{"compound": "GaInCdSe2Te2", "space_group": "C2, #5", "system": "at 3 gigapascals", "method": "r2SCAN", "calculated VBM–CBM gap [eV]": 1.5}
{"compound": "MgBiO3", "space_group": "R-3", "system": "+1% biaxial strain in the (10-10) plane", "method": "PBEsol", "calculated VBM–CBM gap [eV]": 0.7}
{"compound": "Ba3Sr3P3ICl2", "space_group": "Cm", "system": "-1.2% biaxial strain in the (001) plane", "method": "LDA", "calculated VBM–CBM gap [eV]": 1.3}
{"compound": "Zr6N", "space_group": "P-31m, #162", "method": "HSE12s", "calculated VBM–CBM gap [eV]": 0.0}
{"compound": "Al2GaInO6", "space_group": "R-3, #148", "system": "uniaxial strain ε = -0.5% along [0001]", "method": "r2SCAN", "calculated VBM–CBM gap [eV]": 4.0}
{"compound": "Ga2Ag3Ca", "space_group": "Cmmm, #65", "system": "+2% biaxial strain parallel to (001)", "method": "r2SCAN-L", "calculated VBM–CBM gap [eV]": 0.0}
{"compound": "NiZr3", "space_group": "P4/mmm, #123", "method": "HSE06", "calculated VBM–CBM gap [eV]": 0.0}
{"compound": "ScCuSe2", "space_group": "I-42d, #122", "method": "HSE06", "calculated VBM–CBM gap [eV]": 2.2}
{"compound": "ScCu2GaO4", "space_group": "P-3m1", "method": "HSE06", "calculated VBM–CBM gap [eV]": 2.5}
{"compound": "AlHg2KS4", "space_group": "I222, #23", "system": "at 1 gigapascals", "method": "r2SCAN", "calculated VBM–CBM gap [eV]": 1.8}
{"compound": "AlGaSrS4", "space_group": "P4/nbm, #125", "method": "HSE06", "calculated VBM–CBM gap [eV]": 4.4}
{"compound": "Ba6Se3TeS2", "space_group": "C2/m, #12", "system": "-1% biaxial strain parallel to (001)", "method": "HSE06", "calculated VBM–CBM gap [eV]": 2.6}
{"compound": "Hf2Ti2O", "space_group": "P4/mmm", "system": "-1% uniaxial strain along [110]", "method": "PBEsol", "calculated VBM–CBM gap [eV]": 0.0}
{"compound": "GaSbSSe3", "space_group": "P1, #1", "method": "DSH", "calculated VBM–CBM gap [eV]": 2.6}
{"compound": "Al2CuNiPt2Ti2", "space_group": "P-4m2, #115", "system": "uniaxial strain ε = -1% along [001]", "method": "HSE06", "calculated VBM–CBM gap [eV]": 0.0}
{"compound": "ScYLa2O6", "space_group": "P-6m2, #187", "method": "HSE06", "calculated VBM–CBM gap [eV]": 3.0}
{"compound": "C2HgN2S2", "space_group": "C2/m, #12", "system": "at 1 gigapascals", "method": "HSE06+D3", "calculated VBM–CBM gap [eV]": 3.5}
{"compound": "AuCo4Sc", "space_group": "F-43m, #216", "method": "PBEsol+SOC", "calculated VBM–CBM gap [eV]": 0.0}
{"compound": "Pd2Nb", "space_group": "C2/m, #12", "method": "LDA", "calculated VBM–CBM gap [eV]": 0.0}
{"compound": "Cu3W4", "space_group": "P6/mmm, #191", "system": "using the Nb4Cu3 cell parameters", "method": "HSE06", "calculated VBM–CBM gap [eV]": 0.0}
{"compound": "NiAs-type SnIr", "method": "r2SCAN+SOC", "calculated VBM–CBM gap [eV]": 0.0}
{"compound": "SnGaBa2", "space_group": "Amm2, #38", "method": "PBEsol+SOC", "calculated VBM–CBM gap [eV]": 0.0}
{"compound": "Hf3Nb5Ru4", "space_group": "I4/mmm", "system": "+2% uniaxial strain along [001], other dimensions held", "method": "LDA", "calculated VBM–CBM gap [eV]": 0.0}
{"compound": "LuSc3In4", "space_group": "I4/mmm", "method": "LDA", "calculated VBM–CBM gap [eV]": 0.0}
{"compound": "CoN", "space_group": "F-43m", "system": "at 6 GPa", "method": "HISS", "calculated VBM–CBM gap [eV]": 0.0}
{"compound": "Ba2GeO4", "space_group": "I4/mmm, #139", "system": "uniaxial strain ε = -1% along [001]", "method": "HSE06", "calculated VBM–CBM gap [eV]": 4.2}
{"compound": "Hg6MgSe6Te", "space_group": "R3m, #160", "method": "HISS", "calculated VBM–CBM gap [eV]": 0.4}
{"compound": "OsLiF6", "space_group": "R-3, #148", "method": "DD-PBE0", "calculated VBM–CBM gap [eV]": 6.7}
{"compound": "ZnPbCdMgSe4", "space_group": "I-4, #82", "system": "uniaxial strain ε = +2% along [110]", "method": "HSE06", "calculated VBM–CBM gap [eV]": 1.9}
{"compound": "V2HfC2", "space_group": "R-3m, #166", "method": "OFR2", "calculated VBM–CBM gap [eV]": 0.0}
{"compound": "Cd3PCl3", "space_group": "Pm", "experiment": "Cd3PCl3 (phase not stated): optical gap = 2.7 eV (UV-visible absorption)", "method": "HSE06", "calculated VBM–CBM gap [eV]": 2.0}
{"compound": "ScTlTe3", "space_group": "Cmc21", "system": "on the lattice of ScInTe3", "method": "LDA", "calculated VBM–CBM gap [eV]": 0.0}